First-principles data

When Zr6C3O2 (C2/m) is calculated with r²SCAN, the elongation of the equilibrium crystal shape is 1, the flatness of the crystal's equilibrium form is 1.279, the percentage area of the main crystallographic form in the equilibrium habit is 54 %, the surface energy weighted by Wulff facet area fractions is 1.73 J/m², the ΔE_f (5 nm particle) is -1.473 eV/atom and the equilibrium morphology sphericity is 0.85. We ran r²SCAN on CaZrPd2 (P4/mmm) and found that its elongation of the equilibrium crystal shape is 1, its flatness of the crystal's equilibrium form is 1.16, its percentage area of the main crystallographic form in the equilibrium habit is 27 %, its surface energy weighted by Wulff facet area fractions is 1.128 J/m², its ΔE_f (5 nm particle) is -0.503 eV/atom and its equilibrium morphology sphericity is 0.94. We ran r²SCAN on YNiSi3 (Cmmm, #65) and found that its elongation of the equilibrium crystal shape is 1.26, its flatness of the crystal's equilibrium form is 1.04, its surface energy weighted by Wulff facet area fractions is 1.493 J/m², its ΔE_f (5 nm particle) is -0.508 eV/atom and its equilibrium morphology sphericity is 0.90. We ran r²SCAN on Hf2Ge (I4/mcm) and found that its elongation of the equilibrium crystal shape is 1, its flatness of the crystal's equilibrium form is 1.06, its surface energy weighted by Wulff facet area fractions is 2.093 J/m², its ΔE_f (5 nm particle) is -0.403 eV/atom and its equilibrium morphology sphericity is 0.96. We ran r²SCAN on Zr3Ge2 (P4/mbm) and found that its elongation of the equilibrium crystal shape is 1, its flatness of the crystal's equilibrium form is 1.008, its percentage area of the main crystallographic form in the equilibrium habit is 45 %, its surface energy weighted by Wulff facet area fractions is 1.85 J/m², its ΔE_f (5 nm particle) is -0.614 eV/atom and its equilibrium morphology sphericity is 0.96. We ran r²SCAN on NiSi64 (R-3m, #166) and found that its elongation of the equilibrium crystal shape is 1.13, its flatness of the crystal's equilibrium form is 1, its percentage area of the main crystallographic form in the equilibrium habit is 42 %, its surface energy weighted by Wulff facet area fractions is 1.49 J/m², its ΔE_f (5 nm particle) is 0.243 eV/atom and its equilibrium morphology sphericity is 0.96. We ran r²SCAN on Hf2NbC2 (C2/m, #12) and found that its elongation of the equilibrium crystal shape is 1.09, its flatness of the crystal's equilibrium form is 1.044, its percentage area of the main crystallographic form in the equilibrium habit is 30 %, its surface energy weighted by Wulff facet area fractions is 2.14 J/m², its ΔE_f (5 nm particle) is -0.520 eV/atom and its equilibrium morphology sphericity is 0.87. We ran r²SCAN on orthorhombic perovskite CaVO3 and found that its elongation of the equilibrium crystal shape is 1.02, its flatness of the crystal's equilibrium form is 1.13, its percentage area of the main crystallographic form in the equilibrium habit is 30 %, its surface energy weighted by Wulff facet area fractions is 1.09 J/m² and its ΔE_f (5 nm particle) is -2.931 eV/atom. When ScRhZn (Cmcm) is calculated with r²SCAN, the elongation of the equilibrium crystal shape is 1.05, the flatness of the crystal's equilibrium form is 1.112, the percentage area of the main crystallographic form in the equilibrium habit is 30 %, the surface energy weighted by Wulff facet area fractions is 1.48 J/m², the ΔE_f (5 nm particle) is -0.560 eV/atom and the equilibrium morphology sphericity is 0.95. When Bi5Ir2O12 (C2/m) is calculated with r²SCAN, the elongation of the equilibrium crystal shape is 1.12, the flatness of the crystal's equilibrium form is 1.82, the percentage area of the main crystallographic form in the equilibrium habit is 39 %, the surface energy weighted by Wulff facet area fractions is 0.45 J/m², the ΔE_f (5 nm particle) is -1.065 eV/atom and the equilibrium morphology sphericity is 0.85. We ran r2SCAN+rVV10 on La2Pd4Al3 (Cmce) and found that its elongation of the equilibrium crystal shape is 1.08, its flatness of the crystal's equilibrium form is 1.04, its percentage area of the main crystallographic form in the equilibrium habit is 25 %, its surface energy weighted by Wulff facet area fractions is 1.365 J/m², its ΔE_f (5 nm particle) is -0.655 eV/atom and its equilibrium morphology sphericity is 0.97. When RbAc3Pt8 (R3m, #160) is calculated with r²SCAN, the elongation of the equilibrium crystal shape is 1, the flatness of the crystal's equilibrium form is 1.194, the percentage area of the main crystallographic form in the equilibrium habit is 25 %, the surface energy weighted by Wulff facet area fractions is 0.96 J/m², the ΔE_f (5 nm particle) is -0.748 eV/atom and the equilibrium morphology sphericity is 0.96. We ran r2SCAN+rVV10 on tetraindium tritelluride (Pnnm, #58) and found that its elongation of the equilibrium crystal shape is 1.3, its flatness of the crystal's equilibrium form is 1.033, its percentage area of the main crystallographic form in the equilibrium habit is 37 %, its surface energy weighted by Wulff facet area fractions is 0.43 J/m², its ΔE_f (5 nm particle) is -0.264 eV/atom and its equilibrium morphology sphericity is 0.93. We ran r2SCAN+rVV10 on iron telluride (Cmme, #67) and found that its elongation of the equilibrium crystal shape is 1.03, its flatness of the crystal's equilibrium form is 3.42, its percentage area of the main crystallographic form in the equilibrium habit is 64 %, its surface energy weighted by Wulff facet area fractions is 0.37 J/m², its ΔE_f (5 nm particle) is -0.006 eV/atom and its equilibrium morphology sphericity is 0.71. We ran r²SCAN on BaMg2O3 (Immm, #71) and found that its elongation of the equilibrium crystal shape is 1.159, its flatness of the crystal's equilibrium form is 1.06, its percentage area of the main crystallographic form in the equilibrium habit is 25 %, its surface energy weighted by Wulff facet area fractions is 1.09 J/m², its ΔE_f (5 nm particle) is -2.740 eV/atom and its equilibrium morphology sphericity is 0.93. We ran r²SCAN on HfNb2Mo (Immm) and found that its elongation of the equilibrium crystal shape is 1.02, its flatness of the crystal's equilibrium form is 1.007, its surface energy weighted by Wulff facet area fractions is 2.31 J/m², its ΔE_f (5 nm particle) is 0.277 eV/atom and its equilibrium morphology sphericity is 0.95.